First-principles data

Within GW (G0W0@PBE), Cu2AlGaO4 (P-3m1) is found to have a calculated E<sub>g</sub> (direct) of 3.040 eV.
Within WC, InAlO<sub>3</sub> (Cm, monoclinic) is found to have a calculated E<sub>g</sub> (direct) of 2.131 eV.